Calculated properties

Compound, Case, Theory, Remark, "Core-level Hf 4f7/2 binding energy (from the vacuum level of the adsorbate-free surface, calibrated to one measured line) [eV]"
"HfO2(001) (monoclinic, fluorinated, bridging F: 7.6 nm⁻²)", "Hf atom (bonded to 4 N, and to O and F of the surface) of intact adsorbed Hf(NMe2)4, coverage 0.95 × 10¹⁴ cm⁻²", PBEsol ΔSCF on r²SCAN+rVV10 geometries, "its lab check passed, but had no case like this; one of several forms of this termination; the surface is metastable, as it has a lower form; its calibration, in a metal, may not carry over; less sure for a transition metal in a compound", 21.25